First-principles data

HfMgS6Sc2 (No. 146), valence-band holes by r²SCAN + SOC -> (S²σ/τ)_max at T = 300 K 7.4 ×10¹⁰ W/(m K² s), (S²σ/τ)_max at T = 600 K 24 ×10¹⁰ W/(m K² s), (S²σ/τ)_max at T = 900 K 37 ×10¹⁰ W/(m K² s)
Hf2C (Fd-3m) by r2SCAN meta-GGA -> atomic volume 16.4 Å³ per atom
O6RhSr3Tb (No. 167) by r2SCAN meta-GGA -> frequency of the highest phonon mode 595 cm⁻¹, frequency of the uppermost LO branch as q → 0 595 cm⁻¹, phonon band center 287 cm⁻¹, Debye temp. (from avg. phonon frequency) 551 K, max. phononic bandgap width 12 cm⁻¹, vibrational zero-point energy 53.4 meV atom⁻¹
BeHg3S4 (No. 121) by r2SCAN meta-GGA -> temperature coefficient of the band gap at 300 K 0.11 meV/K, zero-point renormalization of the band gap -80 meV, band-gap renormalisation ΔEg at T = 300 K -22 meV, temperature-induced bandgap shift from 0 K to 300 K 58 meV, orientationally averaged clamped-ion permittivity 7.90
sodium octafluoroprotactinate (No. 139) by r2SCAN meta-GGA -> rms thermal displacement of Na atoms parallel to c at 298 K 0.123 angstrom, root-mean-square displacement of sodium perpendicular to the c axis at 298 K 0.121 angstrom, rms thermal displacement of Pa atoms parallel to c at 298 K 0.082 angstrom, root-mean-square displacement of protactinium perpendicular to the c axis at 298 K 0.082 angstrom, rms thermal displacement of F atoms parallel to c at 298 K 0.125 angstrom, root-mean-square displacement of fluorine perpendicular to the c axis at 298 K 0.125 angstrom
CrO24P6Sb3 (No. 146) by r²SCAN+U -> rms thermal displacement of Cr atoms parallel to c at 298 K 0.069 angstrom, root-mean-square displacement of chromium perpendicular to the c axis at 298 K 0.064 angstrom, rms thermal displacement of Sb atoms parallel to c at 298 K 0.060 angstrom, root-mean-square displacement of antimony perpendicular to the c axis at 298 K 0.060 angstrom, rms thermal displacement of P atoms parallel to c at 298 K 0.070 angstrom, root-mean-square displacement of phosphorus perpendicular to the c axis at 298 K 0.064 angstrom
škáchaite (C2CaCoO6) by r²SCAN+U -> rms thermal displacement of O atoms parallel to c at 298 K 0.116 angstrom, root-mean-square displacement of oxygen perpendicular to the c axis at 298 K 0.092 angstrom
ZnSO4·H2O (No. 15) by r2SCAN meta-GGA -> specific heat capacity at constant volume cV (T = 298 K) 0.713 J g⁻¹ K⁻¹
Cu3TaTe2S2 (Cmm2) by r2SCAN meta-GGA -> conduction-band Fröhlich electron–phonon coupling constant 0.119, electron polaron binding energy 4.1 meV, electron polaron mass 1.0 m_e, Fröhlich coupling constant α for holes 0.082, Eb (hole polaron) 2.8 meV, polaron-renormalized hole effective mass 0.50 m_e
O6RhTeY (No. 163) by r2SCAN meta-GGA -> first moment of the normalized yttrium partial phonon density of states 171 cm⁻¹, first moment of the normalized rhodium partial phonon density of states 266 cm⁻¹, first moment of the normalized tellurium partial phonon density of states 255 cm⁻¹, first moment of the normalized oxygen partial phonon density of states 469 cm⁻¹
NaHg2O2I (P6222) by r2SCAN meta-GGA -> single-crystal elastic constant C11 88.8 GPa, single-crystal elastic constant C12 49.6 GPa, single-crystal elastic constant C13 13.9 GPa, single-crystal elastic constant C33 46.7 GPa, single-crystal elastic constant C44 4.7 GPa
CrGaO6Te (No. 102), at 600 K by r²SCAN+U -> cubic force at classical thermal amplitudes (% of harmonic) 17, four-phonon share of heat-carrying phonon scattering in per cent 6, coherence contribution to lattice thermal conductivity in percent 5
Ga2SSeTe (No. 9), at 300 K by r²SCAN+rVV10 -> median mean free path of heat-carrying phonons 67 nm, median group velocity of heat-carrying phonons 1.8 km/s, median lifetime of the phonons responsible for heat conduction 33 ps
BaS3 (P-421m), electrons by r²SCAN + SOC -> maximum PF/τ at 300 K with a Seebeck coefficient of at least 100 μV/K in magnitude 6.9 ×10¹⁰ W/(m K² s), maximum PF/τ at 600 K with a Seebeck coefficient of at least 100 μV/K in magnitude 27 ×10¹⁰ W/(m K² s)
S8Ta5 (No. 194) by r2SCAN meta-GGA -> phonon free energy at 50 K 46 meV atom⁻¹, phonon free energy at 100 K 44 meV atom⁻¹, phonon free energy at 200 K 32 meV atom⁻¹, phonon free energy at 298 K 10 meV atom⁻¹, phonon free energy at 600 K -97 meV atom⁻¹, phonon free energy at 1000 K -296 meV atom⁻¹
Zn4Se3S (P-43m) by r2SCAN meta-GGA (remark: signs depend on the cell's orientation) -> r41^ion 0.29 pm/V
Co2Si2Zr (No. 139) by r2SCAN meta-GGA -> temperature coefficient of resistivity at 300 K 0.40 % per K, resistivity ρ at T = 77 K 1.4 micro-ohm cm, electrical resistivity ρ at 300 K of a 8 nm wire oriented along the most favourable of the three axes 16 micro-ohm cm, current-weighted carrier mean free path ℓ (300 K) 11 nm, Drude scattering time τ at 300 K 20 fs, electronic part of the thermal conductivity at 300 K derived from the electrical resistivity via the W–F law 60 W/(m·K)
ScNbIr2Bi2 (Pmn21), at 300 K by r2SCAN meta-GGA -> cubic force at classical thermal amplitudes (% of harmonic) 14, four-phonon share of heat-carrying phonon scattering in per cent 4, coherence contribution to lattice thermal conductivity in percent 1
As2Ba2O2Zn3 (No. 139) by HSE06 + SOC -> intrinsic thermopower at 600 K with a scattering rate proportional to the density of states -639 uV/K, intrinsic thermopower at 900 K with a scattering rate proportional to the density of states -479 uV/K
Be2SiO4 (R-3), at 600 K by r2SCAN meta-GGA -> a-axis lattice thermal conductivity 19 W/(m·K), lattice thermal conductivity along [010] 19 W/(m·K), c-axis phonon thermal conductivity kph 31 W/(m·K)
I2OTa (No. 12) by r²SCAN+rVV10 and r²SCAN -> frequency of the most intense IR-active phonon 401 cm⁻¹, integrated IR intensity (strongest peak) 4835 km/mol, total IR intensity 5399 km/mol, highest infrared-active longitudinal optical mode frequency 734 cm⁻¹
Sn3SeS3 (P21/m), electrons by HSE06 + SOC -> S at carrier concentration 1e+18 cm⁻³ and T = 900 K 13 uV/K, S at carrier concentration 1e+19 cm⁻³ and T = 900 K -48 uV/K, S at carrier concentration 1e+20 cm⁻³ and T = 900 K -228 uV/K, S at carrier concentration 1e+21 cm⁻³ and T = 900 K -117 uV/K
CdGa4P4S (No. 160) by r2SCAN meta-GGA (remark: signs depend on the cell's orientation) -> piezoelectric modulus d15 -0.7 pC/N, piezoelectric modulus d22 0.5 pC/N, piezoelectric modulus d31 0.0 pC/N, piezoelectric modulus d33 0.0 pC/N
MgNi4O8 (No. 166), at 300 K by r²SCAN+U -> median group velocity vg of the heat carriers in the direction of maximum thermal conductivity 4.0 km/s, median lifetime of phonons carrying heat along the best-conducting direction 14 ps